Computed values

amorphous mixed oxide of indium, gallium and zinc in the atomic proportions 5:1:6, Zn atom (bonded to 5 O; 3.63 Å from the defect) at an O vacancy holding one H (charge -1; as H on metal; the missing O was bonded to 1 In, 1 Ga and 2 Zn; nearest metals Ga at 1.5 Å, Zn at 1.9 Å, In at 2.0 Å, Zn at 2.7 Å and Zn at 2.8 Å) by r2SCAN (remark: not checked against measurements; a learned potential made the glass; it may ionize in a larger cell; metals trap two of the electrons, and in HSE06 such forms are almost never as stable as charge +1; without the cell's charged background, about 0.2 eV higher per unit of positive charge; with the core hole its sign may differ) -> initial-state Zn 1s binding energy relative to the average for zinc in the defect-free film 0.11 eV, initial-state chemical shift of the Zn 1s XPS binding energy from the same atom's defect-free value 0.16 eV
amorphous In-Ga-Zn oxide (In:Ga:Zn = 1:3:6), Zn atom (bonded to 4 O; to 5 O without the defect; 2.69 Å from the defect) at interstitial H (charge -1; as a hydroxyl; nearest metals Ga at 2.5 Å, Zn at 2.7 Å, Ga at 2.8 Å, Zn at 2.9 Å and In at 2.9 Å) by r2SCAN (remark: not checked against measurements; a learned potential made the glass; metals trap two of the electrons, and in HSE06 such forms are almost never as stable as charge +1; includes a lasting rearrangement of the glass; without the cell's charged background, about 0.2 eV higher per unit of positive charge; with the core hole its sign may differ) -> initial-state Zn 1s binding energy relative to the average for zinc in the defect-free film 0.29 eV, initial-state chemical shift of the Zn 1s XPS binding energy from the same atom's defect-free value 0.62 eV
amorphous mixed oxide of indium, gallium and zinc in the atomic proportions 1:1:2, Zn atom (neighbours O at 1.94, 1.94 and 2.03 Å; H at 1.76 Å; nearest metal In at 3.08 Å; 1.76 Å from the defect) at an O vacancy holding two H (charge +2; as one H on metal and a hydroxyl; the missing O was bonded to 2 In and 2 Zn; nearest metals Zn at 1.9 Å, In at 2.2 Å, In at 2.5 Å, Zn at 2.6 Å and Ga at 3.3 Å) by r2SCAN (remark: not checked against measurements; a learned potential made the glass; without the cell's charged background, about 0.2 eV higher per unit of positive charge; with the core hole its sign may differ) -> initial-state Zn 1s binding energy relative to the average for zinc in the defect-free film 0.80 eV, initial-state chemical shift of the Zn 1s XPS binding energy from the same atom's defect-free value 0.68 eV
amorphous In-Zn-O with In:Zn = 1:5, Zn atom (bonded to 3 O; to 4 O without the defect; 3.11 Å from the defect) at an O vacancy holding one H (charge +1; as H on metal; the missing O was bonded to 4 Zn; nearest metals Zn at 1.9 Å, Zn at 2.0 Å, Zn at 2.1 Å, Zn at 2.1 Å and Zn at 3.5 Å) by r2SCAN (remark: not checked against measurements; a learned potential made the glass; without the cell's charged background, about 0.2 eV higher per unit of positive charge; with the core hole its sign may differ) -> initial-state Zn 1s binding energy relative to the average for zinc in the defect-free film 0.86 eV, initial-state chemical shift of the Zn 1s XPS binding energy from the same atom's defect-free value 0.57 eV
amorphous In-Zn oxide (In:Zn = 1:1), Zn atom (bonded to 4 O; 3.75 Å from the defect) at an O vacancy holding one H (charge -1; as H on metal; the missing O was bonded to 1 In and 2 Zn; nearest metals Zn at 1.8 Å, In at 2.4 Å, Zn at 2.4 Å, In at 3.4 Å and Zn at 3.7 Å) by r2SCAN (remark: not checked against measurements; a learned potential made the glass; it may ionize in a larger cell; metals trap two of the electrons, and in HSE06 such forms are almost never as stable as charge +1; without the cell's charged background, about 0.2 eV higher per unit of positive charge; with the core hole its sign may differ) -> initial-state Zn 1s binding energy relative to the average for zinc in the defect-free film -0.25 eV, initial-state chemical shift of the Zn 1s XPS binding energy from the same atom's defect-free value -0.02 eV
amorphous In-Ga-Zn oxide (In:Ga:Zn = 1:3:2), Zn atom (neighbours O at 1.91, 1.95, 1.97 and 2.12 Å; nearest metal Zn at 2.82 Å), defect-free, quenched sample 6 by r2SCAN (remark: not checked against measurements; a learned potential made the glass) -> initial-state Zn 1s binding energy relative to the average for zinc in the defect-free film 0.19 eV
amorphous In-Zn-O with In:Zn = 1:2, Zn atom (bonded to 4 O and 1 H; to 4 O without the defect; 1.87 Å from the defect) at an O vacancy with one H 2.4 Å away (charge -1; as H on metal; the missing O was bonded to 2 In and 2 Zn; the metals nearest to the vacant site are In at 1.8 Å, Zn at 2.2 Å, In at 2.4 Å, Zn at 2.4 Å and Zn at 3.5 Å) by r2SCAN (remark: not checked against measurements; a learned potential made the glass; it may ionize in a larger cell; metals trap two of the electrons, and in HSE06 such forms are almost never as stable as charge +1; without the cell's charged background, about 0.2 eV higher per unit of positive charge; with the core hole its sign may differ) -> initial-state Zn 1s binding energy relative to the average for zinc in the defect-free film 0.21 eV, initial-state chemical shift of the Zn 1s XPS binding energy from the same atom's defect-free value -0.16 eV
amorphous Ga-Zn oxide (Ga:Zn = 1:1), Zn atom (bonded to 4 O; 3.33 Å from the defect) at an O vacancy (charge +2; the missing O was bonded to 1 Ga and 2 Zn; nearest metals Zn at 1.9 Å, Ga at 2.4 Å, Zn at 2.4 Å, Ga at 2.7 Å and Zn at 2.8 Å) by r2SCAN (remark: not checked against measurements; a learned potential made the glass; without the cell's charged background, about 0.2 eV higher per unit of positive charge; with the core hole its sign may differ) -> initial-state Zn 1s binding energy relative to the average for zinc in the defect-free film -0.19 eV, initial-state chemical shift of the Zn 1s XPS binding energy from the same atom's defect-free value -0.31 eV